Formula  System  Method  Remark  Fermi level position above the In0.5Ga0.5As VBM where the stable charge state changes between +1 and 0 [eV]
arsenic on the gallium site near the Al2O3/arsenic-terminated In0.5Ga0.5As(001) interface  5.4 Å into the In0.5Ga0.5As from interface 2, the lower As-terminated (001) face of In0.5Ga0.5As against Al2O3, at a site bonded to 4 As  TASK  one site in one model; the same calculation in HSE06 missed its lab check  0.20